Computed values

1. tantalum arsenide (space group I4_1md, #109), negative charge carriers (e⁻): r²SCAN+SOC (remark: The undoped crystal's own electrons and holes change the coefficient by 10 μV/K or more up to 10²⁰ per cm³ at 300 K, up to 10²⁰ at 600 K and up to 10²¹ at 900 K, and the second set's often at heavier doping and lower temperature too. Those values, of which some even have their sign reversed, hang on the overlap, and on giving electrons and holes the same relaxation time. r2SCAN can close a real gap. HSE06 gives these bands no gap) (PF/τ)_max (300 K, abs(S) ≥ 100 μV/K) 42 ×10¹⁰ W/(m K² s)